DFT results

Formula; System; Functional; Remark; Zr 3d5/2 CLS relative to the substrate component [eV]; Initial-state contribution to the Zr 3d5/2 core-level shift relative to the substrate peak [eV]; Final-state contribution to the Zr 3d5/2 core-level shift relative to the substrate peak [eV]
surface-hydroxylated m-ZrO2(-111) (4.5 OH_br/nm²); "surface Zr atom (bonded to 6 O, and to N of the adsorbate; 1.2 Å below the adsorbate-free surface's top heavy atom) beside the adsorbed product of the step O-Zr(NEtMe)3* + H2O → O-Zr(NEtMe)2(OH)* + HNEtMe (earlier: Zr(NEtMe)4 binds at O-H and loses NEtMe as HNEtMe), surface concentration Γ = 0.75 nm⁻²"; r2SCAN ΔSCF on r2SCAN+rVV10 geometries; "its lab check passed, but had no case like this; the product may have lower forms; less sure for a transition metal in a compound"; 0.17; 0.20; -0.03